Compound & Symmetry & Case & Functional & Remark & Isotropic ³³S hyperfine constant [MHz] & Anisotropic ³³S hyperfine parameter b (A∥ = a + 2b) [MHz] \\
\hline
C & Fd-3m & S on C's site next to Si on C's site, charge -1, spin 1/2, about Cs symmetry, nucleus: S with 3 C at 1.72 to 1.97 Å and 1 Si at 1.93 Å, part of the defect, 1.97 Å from the atom with the most spin & DD-PBE0 on HSE06 geometries & the isotropic part lacks core polarization & 147 & 23.5 \\
quartz (O$_{2}$Si) & P3$_{2}$21 & Hf at the Si position neighboring S at the O position, charge -1, spin 1/2, about C1 symmetry, nucleus: S with 1 Si at 2.06 Å and 1 Hf at 2.42 Å, part of the defect, 2.42 Å from the atom with the most spin & r2SCAN on HSE06 geometries & this charge is never the stable one; the isotropic part lacks core polarization & 17.7 & 12.6 \\